DFT results

1. low-cristobalite SiO$_{2}$(101) (single-silanol coverage: 4.9 nm⁻²), band of the symmetric Si-C stretch of CH3 bonded to Si (mixed with the symmetric Si-O stretch of O bonded to two Si; one mode per cell) at the reacting site before the step O-SiMe3* + ZrCp(NMe2)3 → O-Zr(C5H5)(NMe2)2* + SiMe3(NMe2) (earlier: SiMe3(NMe2) binds at O-H and loses NMe2 as HNMe2), 1.6 nm² supercell: GGA-PBEsol (remark: such values missed their lab check in r2SCAN+rVV10; less sure, as it couples to atoms that were held) harmonic vibrational wavenumber ν̃ 586 1/cm